DFT results

Task: estimate the r²SCAN with HSE06 band edges result for the Si (001)–Y₂In interface (remark: this method failed its lab check).
Answer: electron barrier 0.08 eV and hole barrier 1.04 eV

Q: What does r²SCAN+rVV10 give for LaRh₂ (110) (Fd3̄m)/Cu₂GeSe₃ (010) (Cc) (remark: this method failed a lab check: work of separation)?
A: The work of separation is 2.50 J/m².

Q: What does a dielectric-dependent hybrid + SOC give for the interface of BaSnO₃ with PbSn₀.₇₅Hf₀.₂₅O₃ grown on PrScO₃(001)?
A: The hole barrier from the first layer into the second is -1.098 eV, the calculated first layer's gap is 3.555 eV and the calculated second layer's gap is 3.435 eV.

Q: What does r²SCAN+rVV10 give for Ti₃InN (111) (Pm3̄m)/Si₃N₄ (101̄0) (P6₃/m) (remark: this method failed a lab check: work of separation)?
A: The work of separation is 3.27 J/m².

Q: What does r²SCAN with HSE06 band edges give for NbH2 on c-BN(001) (remark: this method failed its lab check)?
A: The electron barrier is 2.96 eV and the hole barrier is 2.82 eV.

Q: What does r²SCAN+rVV10 with HSE06 band edges give for Pm-3m HfRu(110) on I4/mmm BaO2(001) (remark: this method failed a lab check: a barrier's change between two metals on one substrate)?
A: The electron barrier is 3.16 eV and the hole barrier is 0.70 eV.

Task: estimate the r²SCAN+rVV10 with HSE06 band edges result for GaSe monolayer on an AuAl₂ (111) electrode (remark: this method failed a lab check: a barrier's change between two contacts, against spectra).
Answer: electron barrier 0.715 eV and hole barrier 2.273 eV

Q: What does r2SCAN give for the InAs (110)–Ni₅Ga₃ interface?
A: The interface energy is 1.03 J/m².

Q: What does HSE06 give for Li_i at the Ge/Si(111) heterointerface (1.95 × 10¹⁴ atoms per square centimeter)?
A: The energy relative to the main interface site (as an interstitial, in the interior of Si) is -0.05 eV, the energy relative to the main interface site (as an interstitial, in the interface) is 0.00 eV and the energy relative to the main interface site (as an interstitial, in the interior of Ge) is 0.10 eV.

Q: What does r²SCAN+rVV10 give for Sc₅Si₃ (101̄0) (P6₃/mcm)/AgScO₂ (0001) (R3̄m)?
A: The shortest distance across is 1.96 Å and the interface dipole is 1.22 eV.

Task: estimate the r2SCAN result for the GaSb (001)–V₂C interface.
Answer: interface energy 1.14 J/m²

Q: What does HSE06 + SOC give for the interface of Ga0.625In0.375P with In0.125Ga0.875As0.4375P0.5625 grown on Ga0.625In0.375P(001)?
A: The electron barrier from the first layer into the second is -0.042 eV, the hole barrier from the first layer into the second is -0.239 eV, the calculated first layer's gap is 2.057 eV and the calculated second layer's gap is 1.777 eV.